At the PBEsol level, Cd replacing Li (CdLi) (next to 4 Ga and 4 Li) in cubic GaAuLi2 (space group F-43m) (1 out of 16) shows an average DOS within approximately ±0.4 eV of the Fermi level of 0.297 states/eV per atom.
At the PBEsol level, Sb replacing Mg (SbMg) (site 1 of 2) in orthorhombic ordered Mg0.5Hg0.25Zn0.25O (space group Pmmm) (25% Sb-doped, under +1% (100) epitaxial strain) shows an average DOS within approximately ±0.4 eV of the Fermi level of 0.097 states/eV per atom.
According to PBEsol, Hf6Zr8ON13 (space group P-1) has an average DOS within approximately ±0.4 eV of the Fermi level of 0.311 states/eV per atom.
At the PBE level, Hf replacing Ti (HfTi) (site 2 of 2) in orthorhombic NiCoTi2Si2 (space group Pmn21) (25% Hf doping) shows an average DOS within approximately ±0.4 eV of the Fermi level of 0.695 states/eV per atom.
According to LDA, orthorhombic Sn3Ag12Sb (space group Pmm2) has an average DOS within approximately ±0.4 eV of the Fermi level of 0.245 states/eV per atom.
At the PBE level, Ni3In2S2 (space group R-3m) shows an average DOS within approximately ±0.4 eV of the Fermi level of 0.488 states/eV per atom.
According to LDA, orthorhombic SnInAuAg5 (space group I212121) (remark: doubtful) has an average DOS within approximately ±0.4 eV of the Fermi level of 0.312 states/eV per atom.
At the PBE level, a neutral C vacancy (next to 5 Ta and 1 Zr) in ZrTa4C5 (space group C2/m) (30-atom cell) shows an average DOS within approximately ±0.4 eV of the Fermi level of 0.316 states/eV per atom.
At the PBEsol level, Sr replacing Ba (SrBa) in tetragonal NbTiBa2O6 (space group P4/mmm) (1 out of 6) shows an average DOS within approximately ±0.4 eV of the Fermi level of 0.205 states/eV per atom.
At the PBEsol level, cubic PdAg3 (space group Pm-3m) shows an average DOS within approximately ±0.4 eV of the Fermi level of 0.272 states/eV per atom, a VRH shear modulus G of 40.87 GPa, a Hill-averaged Young's modulus of 111.5 GPa, a mixing energy relative to Ag and Pd in the Fm-3m structure of -47.25 meV atom⁻¹, a Voigt-Reuss-Hill Poisson ratio ν_VRH of 0.364 and a speed of sound (longitudinal, polycrystalline) of 4.147 km s⁻¹.
At the rev-vdW-DF2 level, a neutral C interstitial in Sn4C3Ge (space group R3m) (32-atom cell) shows an average DOS within approximately ±0.4 eV of the Fermi level of 0.167 states/eV per atom.
At the r2SCAN level, Re at a substitutional site (ReFe) in bcc iron (space group Im-3m) (1 out of 32) (remark: doubtful) shows an average DOS within approximately ±0.4 eV of the Fermi level of 0.688 states/eV per atom, a spin polarization around the Fermi energy of -19.68 %, a total spin magnetic moment of the cell of 74.96 μB and a largest on-site spin moment of 2.601 μB.
At the rev-vdW-DF2 level, the neutral Li interstitial (Li_i) in hexagonal VWS4 (space group P-6m2) (calculated in a cell of 24 atoms) (remark: doubtful: the cells may differ in a second way, such as a distortion that only some of them made, so their differences needn't come from the stated change) shows an average DOS within approximately ±0.4 eV of the Fermi level of 0.339 states/eV per atom.
At the WC level, Ir replacing Pt (IrPt) (4-fold site) in tetragonal Pt2LaGeSi (space group P4/nmm) (25% Ir doping) shows an average DOS within approximately ±0.4 eV of the Fermi level of 0.498 states/eV per atom.
At the LAK level, O replacing N (ON) in trigonal tungsten mononitride (space group P3m1) (doped at 1 in 18, biaxially strained by +1.2% in the (0001) plane) shows an average DOS within approximately ±0.4 eV of the Fermi level of 0.441 states/eV per atom.
According to LDA, hexagonal SnWSe4 (space group P-6m2) has an average DOS within approximately ±0.4 eV of the Fermi level of 0.327 states/eV per atom.
At the PBEsol level, orthorhombic selenium (space group Cmmm) shows an average DOS within approximately ±0.4 eV of the Fermi level of 0.546 states/eV per atom.
At the PBE level, a neutral vacancy on the B sublattice (VB) in AlB2-type manganese diboride (space group P6/mmm) (calculated in a cell of 24 atoms) shows an average DOS within approximately ±0.4 eV of the Fermi level of 0.335 states/eV per atom, a total spin magnetic moment of the cell of 0.000 μB and a largest on-site spin moment of 2.211 μB.
At the PBE level, orthorhombic MoTaTi2Si4 (space group Pmm2) shows an average DOS within approximately ±0.4 eV of the Fermi level of 0.511 states/eV per atom.
At the PBE level, Pt4S2Se5Te (space group Cm) shows an average DOS within approximately ±0.4 eV of the Fermi level of 0.238 states/eV per atom.
At the PBE level, As replacing Si (AsSi) (site 3 of 4) in monoclinic ordered Hf0.25Zr0.25Ti0.5Si (space group Pm) (25% As doping) shows an average DOS within approximately ±0.4 eV of the Fermi level of 0.475 states/eV per atom.
At the TPSS level, orthorhombic Fe3Mn (space group Cmmm) shows an average DOS within approximately ±0.4 eV of the Fermi level of 1.028 states/eV per atom, a spin polarization around the Fermi energy of 40.50 % and a largest on-site spin moment of 2.282 μB.
At the LDA level, trigonal ordered ZrSSe0.5Te0.5 (space group P3m1) shows an average DOS within approximately ±0.4 eV of the Fermi level of 0.574 states/eV per atom.
According to r2SCAN, a neutral Si vacancy in Pb3Si2C (space group I-4m2) (30-atom cell) has an average DOS within approximately ±0.4 eV of the Fermi level of 0.248 states/eV per atom.